{"formula": "maricite-type AgMnVO4", "xc": "HSE06 hybrid DFT", "maximum absolute local magnetic moment on Mn (atomic-sphere integration) [Bohr magnetons]": 4.17}
{"formula": "AgAsO3", "sg": "C2/c", "xc": "r2SCAN meta-GGA", "m* of holes at 13° from the normal to (100) [mₑ]": 2.0, "effective mass of holes in the b direction [mₑ]": 3.2, "m* of holes at 13° from the c-axis [mₑ]": 20}
{"formula": "Pd2ZrIn", "sg": "Fm-3m", "xc": "r2SCAN meta-GGA", "per-atom electron population of the occupied In(5p) states": 2.4, "occupied In 5p band center relative to the Fermi level [eV]": -2.99}
{"formula": "quadruple perovskite CeCu3Fe4O12", "sg": "Im-3", "xc": "r2SCAN+U", "per-atom electron population of the occupied Ce(5d) states": 1.4, "occupied Ce 5d band center relative to the Fermi level [eV]": -4.22, "per-atom electron population of the occupied Ce(4f) states": 0.9, "occupied Ce 4f band center relative to the Fermi level [eV]": -2.19, "per-atom electron population of the occupied Cu(3d) states": 9.1, "occupied Cu 3d band center relative to the Fermi level [eV]": -3.17}